Simulation summary

* Ba₂HgO₂Br₂ (#12): WC mean electron effective mass 0.50 m_e